DFT results

crystal; symmetry; case; measured; theory; remark; electron affinity [eV]
ReAg2Cl6; R-3; 2D sheet, layer count 2; -; rev-vdW-DF2; -; 5.69
B3 aluminum monophosphide (110); -; film 11.7 angstroms in thickness; -; PW91; -; 4.34
Sb2OTe2; C2/m; sheet, 1 layer; -; PBEsol+D3(BJ); -; 3.54
ordered ScSbSe0.5Te2.5 (010); Cm; film 8.0 angstroms in thickness; -; HSE06 hybrid DFT; doubtful: the step to a band edge, which was taken from another method's bands, may not hold here; 4.40
MgTaNbO6 (100); P-42_1m; film 9.5 angstroms in thickness; -; DFT (PBEsol); -; 5.12
t-zirconium(IV) oxide (100); -; film 7.2 angstroms in thickness; ZrO2 (phase not stated): electron affinity = 2.5 eV; DFT-LDA; -; 3.10
ordered Mg0.2Zn0.8S0.2Se0.8 (11-20); R3m; film 4.0 angstroms in thickness; -; HSE06 hybrid DFT; -; 3.00
quartz (silicon(IV) oxide); P3_221; (0001) face, film 10.9 angstroms in thickness; SiO2 (amorphous): electron affinity = 0.9 eV (300 K, approximate); PBE+D3(BJ); -; 4.51